DFT results

crystal & symmetry & functional & remark & formation energy [eV/atom] \\
\hline
Ga$_{3}$Al$_{2}$P$_{2}$Sb$_{3}$ & I$\bar{4}$m2, no. 119 & BLYP & doubtful: it includes the strain energy of another functional's geometry & -0.3 \\